Simulation summary

DFT-LDA gives tetragonal TlKTeCl6 [P4/nmm, tetragonal] (remark: doubtful) a mh* (harmonic average over directions) of 1.681 mₑ. DFT (PBE) gives monoclinic ordered NiGe0.5Si0.5 [P2_1/m, monoclinic] (at 8 GPa) a unit cell dimension a of 5.221 Å, a lattice parameter b of 3.357 Å, a c lattice constant of 5.646 Å, a volumetric mass density of 7.319 g/cm3, a mean distance to the closest neighbouring atom of 2.290 Å and a shortest bond length from Ni to its first coordination sphere of 2.264 Å. DFT (PBE) predicts that cubic NiFe7Mn8 [Pm-3m, cubic] has a formation energy from the elements of 0.1 eV per atom. PBE+U predicts that CsLiMnO3 [Cmcm] has a cell volume per atom of 17 Å³/atom. r²SCAN+rVV10 predicts that NbS2 [R-3m] has a DOS near EF (about ±0.2 eV) of 0.595 states/eV per atom and a Fermi-surface average of vF of 4.504 10⁵ m/s. DFT (r2SCAN) gives a two-dimensional crystal of WSeTe (on the lattice of ZrSeTe) (remark: doubtful) a WF of 5.2 eV. SCAN gives orthorhombic TiBaTe2H2 [Pmm2, orthorhombic] a calculated VBM–CBM gap of 0.4 eV. PET-OMat-S (machine-learned potential) predicts that monoclinic Ni3PtGeSi3 [Pm, monoclinic] has a G_Hill of 60.40 GPa and a Hill-averaged Young's modulus of 160.6 GPa. DFT (PBEsol) gives rhombohedral Pb5Sb [R32, rhombohedral] a calculated VBM–CBM gap of 0.0 eV. optB88-vdW gives trigonal ordered WSe1.5Te0.5 [P3m1, trigonal] (+1% biaxial strain in the (0001) plane, other dimensions held) a me* of 0.48 mₑ. MACE-MPA-0 (machine-learned potential) predicts that rhombohedral AlIn2ScO6 [R3, rhombohedral] has a G_Hill of 78.35 GPa, a Hill-averaged Young's modulus of 203.3 GPa, a stiffness matrix element C11 of 300.3 GPa, a stiffness matrix element C12 of 136.0 GPa, a stiffness matrix element C13 of 100.6 GPa and a stiffness matrix element C33 of 247.1 GPa. PET-OMAD-S+D3(BJ) (machine-learned potential) predicts that monoclinic Cd3SSeTe [Cc, monoclinic] has a bulk modulus B of 55 GPa. PET-OMat-S (machine-learned potential) predicts that cubic HgAg [Pm-3m, cubic] has a cell volume per atom of 20 Å³/atom. DFT (r2SCAN) predicts that orthorhombic V2Ti2HfN5 [Immm, orthorhombic] (+4.5% shear strain between [100] and [001]) has a calculated VBM–CBM gap of 0.0 eV. SevenNet-0 (machine-learned potential) predicts that monoclinic ordered Sn0.5Ge0.5N [P2_1/c, monoclinic] (remark: without LO-TO splitting) has a highest optical phonon frequency at Γ of 646 cm⁻¹. SevenNet-l3i5 (machine-learned potential) predicts that rhombohedral Cd2ReDy4Li [R-3m, rhombohedral] has a frequency of the lowest Γ-point optical mode (negative values denote imaginary frequencies) of 22.43 cm⁻¹.